## Pb5Se4Te in R-3m
PBEsol results
energy of formation: -0.5 eV/atom

## La6P2Se3S in C2
PET-OMAD-S (machine-learned potential) results
energy of formation: -1.8 eV/atom

## CsIn5Bi2 in P3m1
r2SCAN results
energy of formation: 0.0 eV/atom

## Lu4S3O4 in Amm2
SCAN+rVV10 results
energy of formation: -3.2 eV/atom

## Ti3InN2 in P63/mmc
AM05 results
remark: doubtful: it includes the strain energy of another functional's geometry
energy of formation: -1.4 eV/atom

## In6N2AsPSb2 in Cm
PET-OMAD-S (machine-learned potential) results
energy of formation: 0.2 eV/atom

## Mg3BN3 in P4/mmm
r2SCAN results
energy of formation: -1.0 eV/atom

## PTeSe in C2/m
PET-OMAD-S (machine-learned potential) results
energy of formation: 0.0 eV/atom

## Ba2NI in R-3m
HSE06 results
remark: doubtful: it includes the strain energy of another functional's geometry
energy of formation: -1.2 eV/atom

## LiHfRhSi in F-43m
PET-OMAD-S (machine-learned potential) results
energy of formation: -0.8 eV/atom

## Sr2HFCl2 in P-4m2
PBEsol results
energy of formation: -2.5 eV/atom

## LaYOs4 in F-43m
PBEsol results
energy of formation: -0.1 eV/atom

## LaPdZn2Si in Imm2
TM results
energy of formation: -0.6 eV/atom

## KBiZr2O6 in P4mm
PBEsol results
energy of formation: -2.6 eV/atom

## KTlS2 in I4/mcm
PET-OMAD-S (machine-learned potential) results
energy of formation: -0.6 eV/atom

## Be2Si2PAs3 in C2
PET-OMat-S (machine-learned potential) results
energy of formation: -0.3 eV/atom